1. GeSi3O8 (P3221), at 600 K: r2SCAN percentage ratio of third-order to harmonic forces under classical thermal sampling 18, percentage contribution of four-phonon processes to the scattering of heat-carrying phonons 35, tunnelling contribution as a percentage of thermal conductivity 36